| Crystal | Case | Method | Remark | Result |
|---|---|---|---|---|
| the aqueous cleavage of the Si-N bond of Si(NHSiH3)3-NH2 (a cluster model of silicon nitride) by H3PO4 with H3O⁺ | 3 further explicit waters, etchant at 1 mol/L, its parts already together, associative path | ωB97M-V/C-PCM//B3LYP-D4 | this method missed its lab check | Gibbs energy of the product complex relative to the separated reactants (25 °C) -85.2 kJ/mol |
| SiH₂Cl adsorbed on the Si-terminated TaSi₂(10-12) surface pre-covered by 9.2 Cl nm⁻² | lateral cell area: 1.53 nm² | rev-vdW-DF2 | this method missed its lab check on clean surfaces; the surface itself rearranges; the layer rearranges into a higher form than its reference, and a lower one may exist; the layer has a lower arrangement that the search missed; may include a further rebuilding of the surface; the layer is metastable | formation energy (against SiH4(g), HCl(g) and H2(g)) -0.55 eV; change in adsorption energy from the clean surface (positive if weaker) 1.22 eV |
| reaction Cu(C2H5)* + H* → Cu* + C2H6* on Al/Cu-terminated η2-CuAl(001) (axes b < c < a) | - | rev-vdW-DF2 | - | Cu-C distance in the transition state (breaking bond) 2.11 Å; C-H distance in the transition state (forming bond) 1.65 Å; magnitude of the transition state's imaginary frequency (rigid slab) 1047 cm-1; net Bader charge on the adsorbate in the transition state -0.62 e; zero-point correction to the forward barrier 0.01 eV |
| m-zirconium(IV) oxide | fluorine-fluorine pair (F_{O}–Fᵢ), charge -1, spin 1/2, on the O site with 3 Zr at a mean 2.09 Å, about C1 symmetry, nucleus: Zr with 6 O at 2.13 to 2.30 Å and 2 F at 2.31 to 2.52 Å, with the most spin | r²SCAN on HSE06 geometries | not checked against measurements | quadrupole coupling eQVzz/h of ⁹¹Zr 41.5 MHz |